{"formula": "Ag2Cu3(100) slab", "sg": "P4/mmm, #123", "case": "film thickness 6.9 Å", "xc": "DFT-HSE06", "work function [eV]": 4.06}
{"formula": "V6RhNi", "sg": "Pm-3, #200", "xc": "DFT-r2SCAN", "Poisson's ratio (Hill average)": 0.295, "longitudinal speed of sound in a polycrystal [km/s]": 6.977, "transverse speed of sound in a polycrystal [km/s]": 3.764, "elastic Debye temperature [K]": 533.1}
{"formula": "ZrNi2Ge3", "sg": "I4/mmm, #139", "case": "substitutional Sn on the Ge site (Sn_Ge) (7-fold site), 1 out of 12", "xc": "DFT-PBEsol", "density of states within about 0.4 eV of the Fermi level [states/eV per atom]": 0.406}
{"formula": "Y8SbAs3Te4", "sg": "R-3m, #166", "case": "neutral H in an interstitial position (H_i), 32-atom simulation cell", "xc": "r²SCAN+SOC", "density of states within about 0.4 eV of the Fermi level [states/eV per atom]": 0.344}